Computed values

Within r2SCAN+rVV10, an unsaturated Ge bond with Ge_2Si back-bonds near the SiO2/Si0.25Ge0.75(001) interface, Si0.25Ge0.75 being strain-free (0.5 Å into the Si0.25Ge0.75 from interface 2, total charge 0, reaction: Ge-H + HF → Ge-F + H2) (remark: one path at one site in one model; not checked against measurements) is found to have an E_rel of the initial state (ref. charge-neutral passivated site alone and free HF) of -0.33 eV, an E_TS − [E(neutral passivated site) + E(HF, gas)] of 1.25 eV and a reaction energy referenced to isolated reactants, with the products fully separated of -0.38 eV. Within HSE06, threefold-coordinated Si atom bonded to two Si and one O, close to the HfO2/Si(001) interface (0.6 Å into the Si from interface 2, the lower (001) face of Si against HfO2, total charge 0, reaction: Si-H + HF → Si-F + H2) (remark: one path at one site in one model; not checked against measurements) is found to have an E_rel of the initial state (ref. charge-neutral passivated site alone and free HF) of 0.16 eV, an E_TS − [E(neutral passivated site) + E(HF, gas)] of 1.27 eV, a final-state energy relative to the isolated neutral passivated site and gas-phase HF of -1.05 eV and a reaction energy referenced to isolated reactants, with the products fully separated of -1.17 eV.